With r²SCAN, we obtain for Ti3VSi4 (Pm) a calculated energy band gap of 0.00 eV.
With HSE06, we obtain for Tl$_2$HfSi$_3$O$_9$ (No. 176) a calculated energy band gap of 4.55 eV.
Calculations on NiSnO$_3$ (No. 148) (temperature: 300) with Boltzmann equation in r2SCAN+rVV10 (remark: without scattering by spins) yield an average κ$_{lat}$ (r2SCAN+vdW, 300 K) of 14.6 W m-1 K-1, a lowest directional κ$_L$ at 300 K (r2SCAN, phonon BTE) of 14.15 W m-1 K-1 and a lattice thermal conductivity anisotropy ratio κ$_{max}$/κ$_{min}$ at 300 K (BTE, r2SCAN) of 1.10.
With r2SCAN+U, we obtain for GdMoO$_4$ (No. 15) a site magnetic moment (max.) of 6.87 μ_B, a μ_0M_s of 0.00 T and an E(lowest non-FM order) − E(FM) of -0.7 meV per magnetic atom.
Calculations on the (201) surface of (C$_2$H$_6$)(CH$_4$)(HCl)$_2$(PCl$_2$F) (No. 2) with r2SCAN+rVV10 (remark: perhaps lowered by a distortion) yield a surface energy γ of 0.07 J/m^2.
Calculations on PtGeS (No. 198) (carriers: both) with PBEsol, with the gap widened to HSE06's yield an ε$_∞$ (scissor-corrected to the HSE06 gap) of 16.2 and a static relative permittivity ε$_r$ with the bandgap opened to match HSE06 of 22.1.
With Boltzmann equation in PET-MAD, on a structure that the potential relaxed and DFT didn't, we obtain for CaSiTeO$_6$ (No. 149) (temperature: 300) a directionally averaged lattice contribution to the thermal conductivity at 300 K (MLFF + BTE) of 14.02 W m-1 K-1, a largest eigenvalue of the κ$_l$ tensor at 300 K (MLIP + BTE) of 17.65 W m-1 K-1, a κ$_L$ along the lowest-κ direction at 300 K (MLIP, BTE) of 6.78 W m-1 K-1, a ratio of maximum to minimum directional lattice thermal conductivity at 300 K from the Boltzmann transport equation with a machine learning interatomic potential of 2.60, a Tr(κ$_L$)/3 of the isotope-pure crystal at 300 K from the phonon Boltzmann equation with an ML interatomic potential of 14.36 W m-1 K-1 and an average phonon linewidth-to-frequency ratio at 300 K from the Boltzmann transport equation with a machine-learned interatomic potential of 0.83 %.
With r2SCAN+U, we obtain for Hg$_2$Ni$_3$SbO$_8$ (No. 96) (temperature: 300) a 4-phonon to total scattering rate ratio τ$_{4ph}$⁻¹/τ$_{tot}$⁻¹ for heat-carrying modes (phonon BTE, r2SCAN+U, 300 K) of 7.3 % and a mean free path at which the normalized cumulative κ$_{ph}$ reaches 0.5 at 300 K in r²SCAN+U BTE calculations of 33.7 nm.
With r²SCAN, we obtain for VO$_2$(M) a calculated energy band gap of 0.00 eV. As measured, it has an optical gap of 0.6 eV (monoclinic M1, insulating phase).
With r²SCAN, we obtain for the (310) gamma′-Fe$_3$PdN surface an electron work function of 4.11 eV.
With Boltzmann equation in PET-OMat, on a structure that the potential relaxed and DFT didn't, we obtain for Ba$_3$CaCe$_4$P$_8$ (No. 166) (temperature: 300) a directionally averaged lattice contribution to the thermal conductivity at 300 K (MLFF + BTE) of 3.56 W m-1 K-1, a largest eigenvalue of the κ$_l$ tensor at 300 K (MLIP + BTE) of 4.17 W m-1 K-1, a κ$_L$ along the lowest-κ direction at 300 K (MLIP, BTE) of 3.25 W m-1 K-1, a ratio of maximum to minimum directional lattice thermal conductivity at 300 K from the Boltzmann transport equation with a machine learning interatomic potential of 1.28, a Tr(κ$_L$)/3 of the isotope-pure crystal at 300 K from the phonon Boltzmann equation with an ML interatomic potential of 3.57 W m-1 K-1 and an average phonon linewidth-to-frequency ratio at 300 K from the Boltzmann transport equation with a machine-learned interatomic potential of 1.73 %.
With MPB, on r2SCAN with the gap of HSE06, we obtain for RuBeSi (Fdd2) a minimum pitch between two waveguides at 1550 nm of 732 nm.
With r2SCAN+U+rVV10, with HSE06's ε∞, we obtain for CuBeF4 (P21/c) a highest zone-centre vibrational frequency including the LO shift of 925 1/cm and a total hyperbolic bandwidth of 272 1/cm.
With Boltzmann equation in r2SCAN, with Al's mass set to 9, we obtain for Al2SiO5 (Pnnm) (temperature: 300, grain: 20, mass of: Al, mass: 9.0) an orientationally averaged lattice thermal conductivity κ$_{lat}$ with boundary scattering in 20 nm grains and the mass of one element changed (r²SCAN-BTE, T = 300 K) of 5.12 W m-1 K-1.
With r2SCAN+rVV10, we obtain for SnS (No. 5) a heat of formation of -0.51 eV per atom. In the lab, SnS (Pnma) shows a formation enthalpy of -100 kJ/mol (298 K).
With r²SCAN, we obtain for CaLa5 (C2/m) a calculated energy band gap of 0.00 eV.